With r²SCAN, we obtain for an O atom (bonded to 1 Ga and 2 Zn; 2.71 Å from the defect) at interstitial H (charge -1; as H on metal; nearest metals In at 1.8 Å, Ga at 2.7 Å, Zn at 2.8 Å, Ga at 3.1 Å and In at 3.3 Å) in amorphous InGaZnO4 of low density (4.75 g/cm³) (remark: such values missed their lab check; a learned potential made the glass; usually not the lowest form at this charge; the sign means little, as η is near 1) a C_Q(¹⁷O) of 4.92 MHz and a η (EFG) of 0.94.